DFT results

According to r2SCAN+rVV10, the etch step (*Si)3SiCl + H2O(g) → (*Si)2SiCl(OH) + *SiH (H2O breaking the Si-Si back bond) on Si(111), with one H on each top Si atom (1.15 nm² cell) (remark: not checked against measurements) has a pre-reaction adsorption energy (negative = favorable) of -0.16 eV and a relative energy of the product (separated reactants = 0) of 0.06 eV.
At the HSE06-D3(BJ)//r2SCAN+rVV10 level, the reaction O-SiH2I* + H2O → O-SiH2(OH)* + HI (co-reactant's ligand exchange; following O-H* + SiH2I2 → O-SiH2I* + HI; the grafted Si is bonded to one O of the surface) on amorphous SiO2 with 4.1 OH per nm² (1.45 nm² cell) (remark: not checked against measurements; one patch of a glass that a learned potential made) shows an adsorption energy prior to reaction, negative for binding of -0.49 eV, a reaction energy with both reactants and products at infinite separation of -0.08 eV, an energy of reaction from isolated reactants to adsorbed products, before any product desorbs of -0.59 eV and a desorption energy of the volatile product of 0.50 eV.